{"formula": "orthorhombic VO", "sg": "Pmmn", "xc": "DFT (r2SCAN)", "energy of the FM state above the lowest magnetic order (collinear or noncollinear) [meV per magnetic atom]": 455}
{"formula": "cubic MgCr2O4", "sg": "Fd-3m", "xc": "r²SCAN+U", "energy of the FM state above the lowest magnetic order (collinear or noncollinear) [meV per magnetic atom]": 26}